Computed values

Within DFT (r2SCAN), GaTh2As [R-3m, no. 166] is found to have a calculated band gap of 0.00 eV.

YTl2NaCl6 [I4/m, no. 87] was studied in hybrid DFT (HSE06), where its calculated band gap equals 5.06 eV.

Within DFT (r2SCAN), Ir2ScB2 [Fddd, no. 70] is found to have a calculated band gap of 0.00 eV.

AuZr3O [Cmcm, no. 63] was studied in DFT (r2SCAN), where its calculated band gap equals 0.00 eV.